Simulation summary

At the r2SCAN+rVV10 level, initially bare NiAl(110), after adsorbing 4.3 S per nm² (0.92 nm² cell) (remark: from a provisional projection) shows a mean ICOHP of the intact Al–Ni back bonds before modification, for surface Al bonded to 1 S of the added atoms of -1.42 eV and an average Al-Ni back-bond ICOHP after surface modification (unbroken bonds, surface Al with 1 added S) of -1.31 eV.
At the r2SCAN+rVV10 level, H-covered Ni(110) at a coverage of 1.5 H atoms/nm², starting from the clean surface (0.68 nm² slab cell) (remark: from a provisional projection; its electronic state is in doubt) shows an avg. ICOHP (Ni–Ni back bonds, intact), before modification, surface Ni binding 1 added H of -1.12 eV and an average back-bond ICOHP to Ni after surface modification (unbroken bonds, surface Ni with 1 added H) of -1.02 eV.